Formula & Method & Remark & Result \\
\hline
Cl_O in amorphous In-Zn oxide (In:Zn = 1:1) & HSE06 (relaxed in HSE06) & a learned potential made the glass; not checked against measurements; a lower hop is often missed; one hop doesn't show how mobile it is & σ over sites of the minimum single-hop migration barrier, Cl at q = +1 0.51 eV \\
F_i in a-In-Zn-O (In:Zn = 1:2) & HISS & a learned potential made the glass; not checked against measurements; a lower hop is often missed; one hop doesn't show how mobile it is & σ over sites of the minimum single-hop migration barrier, F at q = -1 0.43 eV \\
O_i in a-In-Ga-O (In:Ga = 1:5) & HSE06 (relaxed in HSE06) & a learned potential made the glass; not checked against measurements; it may sooner change its charge at most sites; a lower hop is often missed & standard deviation over sites of the lowest single-hop barrier (charge 0, the O-O bond passes to another pair of O) 0.17 eV \\
two H sitting in one O vacancy of amorphous Ga-Zn oxide having Ga:Zn = 5:1 & HSE06 hybrid DFT & a learned potential made the glass; not checked against measurements & scatter across sites (one standard deviation) of the lowest single-hop barrier to association of two cation-bound H atoms into H2 in charge state 0 0.22 eV \\
H interstitial in amorphous In-Ga-Sn-O (In:Ga:Sn = 4:1:1) & DD-PBE0 & a learned potential made the glass; not checked against measurements & inter-site standard deviation of the lowest single-step proton migration barrier between O atoms, charge +1 0.33 eV \\
O interstitial in amorphous In-Ga-Zn-O (In:Ga:Zn = 1:2:1) & DD-PBE0 & a learned potential made the glass; not checked against measurements; it may sooner change its charge at most sites; a lower hop is often missed & standard deviation over sites of the lowest single-hop barrier (charge 0, the O-O bond passes to another pair of O) 0.27 eV \\
H interstitial in amorphous In-Ga-Sn-O (In:Ga:Sn = 1:1:1) & HISS & a learned potential made the glass; not checked against measurements; in r2SCAN it would probably ionise first at some sites & standard deviation of the minimum single-jump activation energy across sites (H hopping among metals, charge -1) 0.30 eV \\
H_i in a-In-Ta-O (In:Ta = 5:1) & HSE06 hybrid DFT & a learned potential made the glass; not checked against measurements & inter-site standard deviation of the lowest single-step proton migration barrier between O atoms, charge +1 0.26 eV \\
F interstitial in amorphous In-Ga-Zn-O (In:Ga:Zn = 4:1:1) & HISS & a learned potential made the glass; not checked against measurements; a lower hop is often missed; one hop doesn't show how mobile it is & σ over sites of the minimum single-hop migration barrier, F at q = -1 0.47 eV \\
Cl_O in amorphous In-Zn oxide (In:Zn = 5:1) & HSE06 (relaxed in HSE06) & a learned potential made the glass; not checked against measurements; a lower hop is often missed; one hop doesn't show how mobile it is & σ over sites of the minimum single-hop migration barrier, Cl at q = +1 0.71 eV \\
an O vacancy holding one H in amorphous In-Sn oxide (In:Sn = 5:1) & HISS & a learned potential made the glass; not checked against measurements; in r2SCAN it would probably ionise first at most sites & standard deviation of the minimum single-jump activation energy across sites (H hopping among metals, charge +1) 0.68 eV \\
Cl on O's site in amorphous In-Zn oxide (In:Zn = 1:5) & r2SCAN meta-GGA & a learned potential made the glass; not checked against measurements; a lower hop is often missed; one hop doesn't show how mobile it is; the sites that gave a value needn't be typical & σ over sites of the minimum single-hop migration barrier, Cl at q = +1 0.77 eV \\
interstitial hydrogen in amorphous SnO2 & HISS & a learned potential made the glass; not checked against measurements & inter-site standard deviation of the lowest single-step proton migration barrier between O atoms, charge +1 0.35 eV \\
H interstitial in amorphous Ga-Sn-Zn-O (Ga:Sn:Zn = 1:2:4) & r2SCAN meta-GGA & a learned potential made the glass; not checked against measurements & inter-site standard deviation of the lowest single-step proton migration barrier between O atoms, charge +1 0.29 eV; standard deviation of the minimum single-jump activation energy across sites (H hopping among metals, charge -1) 0.37 eV \\